Simulation summary

t-phase ZrO2 (P42/nmc) with 3.12% Ba (cation-site basis) and 1.56% compensating O vacancies (O-site basis), in-plane cell vectors of the polar phase's (001) plane scaled by +1% biaxial strain, own orientation of lowest energy, one special quasi-random Zr31BaO63 cell | r2SCAN+rVV10 (remark: the tetragonal cell is distorted, and is tetragonal only on average) | unit-cell volume per cation site: 34.79 Å^3 | σ_∥ (mean in-plane stress, tensile positive): 2.9 GPa
rock-salt ZnO doped with 25 at.% Sr (cation basis), cell and ions relaxed to zero stress, single Zn36Sr12O48 SQS cell | r2SCAN+rVV10 | unit-cell volume per cation site: 23.39 Å^3
La,Nb-codoped polar orthorhombic HfO2 (Pca2₁) with 12.5% La and 12.5% Nb on the cation sites, no applied stress, one quasirandom Hf24La4Nb4O64 supercell, lowest-energy route found for polarity inversion of 32 f.u., path unconstrained | r2SCAN+rVV10 | volume per cation site (TS): 35.22 Å^3 | calculated E_gap (at the transition state): 3.51 eV
tetragonal P42/nmc phase of HfO2 in which aluminum replaces 12.5% of the cations, filling consecutive cation planes normal to the polar phase's b axis one at a time, and 3.12% of the oxygen atoms are removed for charge balance, no applied stress or strain, modeled with a Hf28Al4O62 cell | r2SCAN+rVV10 | unit-cell volume per cation site: 32.22 Å^3
polar orthorhombic (Pca21) ZrO2 with Al on 6.25% of the cation sites and compensating vacancies on 1.56% of the O sites, in-plane cell vectors of the polar phase's (001) plane scaled by -1% biaxial strain, own orientation of lowest energy, one special quasi-random Zr30Al2O63 cell | r2SCAN+rVV10 | unit-cell volume per cation site: 33.13 Å^3 | σ_∥ (mean in-plane stress, tensile positive): -4.2 GPa
polar orthorhombic (Pca21) HfO2 with Ba on 3.12% of the cation sites and compensating vacancies on 1.56% of the O sites, clamped to the polar phase's (001) plane at -1% biaxial strain, in its own lowest orientation, one quasi-random Hf31BaO63 cell | r2SCAN+rVV10 | unit-cell volume per cation site: 32.97 Å^3 | σ_∥ (mean in-plane stress, tensile positive): -4.7 GPa
tetragonal (P42/nmc) HfO2 with La on 3.12% of the cation sites, Gd on 3.12% of the cation sites and compensating vacancies on 1.56% of the O sites, stress-free, one quasi-random Hf30LaGdO63 cell | r2SCAN+rVV10 (remark: the tetragonal cell is distorted, and is tetragonal only on average) | unit-cell volume per cation site: 33.55 Å^3
ZrO2 with the antipolar Pbca structure, lattice-matched to the polar phase's (001) plane under -2% biaxial strain, in its own preferred orientation by energy | r2SCAN+rVV10 | unit-cell volume per cation site: 33.72 Å^3 | σ_∥ (mean in-plane stress, tensile positive): 0.6 GPa
polar orthorhombic (Pca21) Hf0.5Zr0.5O2 with Mg on 3.12% of the cation sites and compensating vacancies on 1.56% of the O sites, (111)-oriented film at +2% epitaxial strain, biaxial, one Zr16Hf15MgO63 special quasirandom structure, uniform switching in which polar layers become spacers and vice versa | r2SCAN+rVV10 (remark: another path to the same state is lower) | volume per cation site (TS): 35.83 Å^3 | calculated E_gap (at the transition state): 4.32 eV
t-phase HfO2 (P42/nmc) with 3.12% Mg (cation-site basis) and 1.56% compensating O vacancies (O-site basis), in-plane cell vectors of the polar phase's (111) plane scaled by 0% biaxial strain, own orientation of lowest energy, one special quasi-random Hf31MgO63 cell | r2SCAN+rVV10 (remark: the tetragonal cell is distorted, and is tetragonal only on average) | unit-cell volume per cation site: 33.06 Å^3 | σ_∥ (mean in-plane stress, tensile positive): 0.2 GPa
rs-AlN with 16.7 cation% Zn and 8.33 cation% V, cell and ions relaxed to zero stress, single Al36Zn8V4N48 SQS cell | r2SCAN+rVV10 | unit-cell volume per cation site: 17.22 Å^3
polar orthorhombic (Pca21) ZrO2 with Gd on 6.25% of the cation sites and compensating vacancies on 1.56% of the O sites, uniform switching through the tetragonal structure, (001) film, ε_biax = -1%, one quasirandom Zr30Gd2O63 cell | r2SCAN+rVV10 (remark: 4f levels left out) | volume per cation site (TS): 33.94 Å^3 | calculated E_gap (at the transition state): 4.20 eV